formula	symmetry	case	method	remark	result	measured
orthorhombic Bi$_2$InO$_7$Ta(101)	Imma	-	DFT-r2SCAN	perhaps lowered by a distortion	surface energy 0.75 J/m²	-
hexagonal Lu$_2$N	P$\bar{6}$m2	-	DFT-r2SCAN	-	energy of formation -1.34 eV per atom	-
orthorhombic GePPd$_4$	Pnma	-	DFT-r2SCAN	-	volume 14.7 Å³ per atom	-
trigonal CoNb$_2$S$_6$	P$\bar{3}$m1	-	RPBE	on (0001)	potential of zero charge in RPBE 1.24 V; double layer's capacitance in RPBE 11.4 μF/cm²	-
tetragonal Ge$_6$SiSn	P$\bar{4}$2m	-	DFT-HSE06	-	theoretical band gap 0.44 eV	-
Zn2SiO4	I-42d	-	DFT-HSE06	-	energy of formation -2.15 eV per atom	Zn2SiO4 (R-3): formation enthalpy = -1636.7 kJ/mol (298 K)
orthorhombic GeNi$_3$Sn	Pnma	-	DFT-r2SCAN	-	volume 13.8 Å³ per atom	-
tetragonal LaO$_7$Sr$_2$V$_2$	P4bm	-	DFT-r2SCAN	-	density 5.80 g/cm³; energy above competing phases 2 meV/atom; cohesive energy 6.22 eV/atom; states at Fermi level 0.14 per eV per atom	-
BiO(NO3)	Aem2	no spin	r2SCAN+rVV10	-	volume 13.1 Å³ per atom	-
orthorhombic BiO$_3$Tl	Pca2$_1$	-	r2SCAN+rVV10	-	volume 16.0 Å³ per atom	-
tetragonal CsS$_4$V$_{14}$	P4/mmm	-	DFT-PBEsol	-	energy of formation -0.50 eV per atom	-
Mg19Cd5Te23	Amm2	-	r2SCAN+rVV10	-	theoretical band gap 2.07 eV	-